transition-state theory on rev-vdW-DF2//r2SCAN+rVV10 run on bare platinum(111), tricarbonyl(trimethylenemethane)ruthenium adsorbed on a full inhibitor layer of trimethoxy(propyl)silane (bound by Si(nPr)(OMe)3 → SiC6H15O3* + ½ H2; 1.8 per nm²), less one molecule per cell,, in-plane cell area 1.67 nm² (remark: not checked against measurements; with estimated vibrations) finished: activation energy for molecular desorption from the Arrhenius equation at 250 °C = 3.14 eV, log10[k_des,mol (s⁻¹)] at 150 °C = -18.5, log10[k_des,mol (s⁻¹)] at 250 °C = -11.4, log10[k_des,mol (s⁻¹)] at 350 °C = -6.5
transition-state theory on rev-vdW-DF2//r2SCAN+rVV10 run on bare molybdenum(110), MoOF4 adsorbed on a full inhibitor layer of butanethiol (bound by BuSH → C4H9S* + ½ H2; 5.9 per nm²), in-plane cell area 1.54 nm² (remark: not checked against measurements; it binds more strongly between the inhibitors; rates may be too high at low temperature; the adsorbed precursor is ionized, so this holds only at about one per cell; with estimated vibrations) finished: activation energy for molecular desorption from the Arrhenius equation at 400 °C = 0.90 eV, log10[k_des,mol (s⁻¹)] at 250 °C = 7.3, log10[k_des,mol (s⁻¹)] at 400 °C = 9.2, log10[k_des,mol (s⁻¹)] at 550 °C = 10.4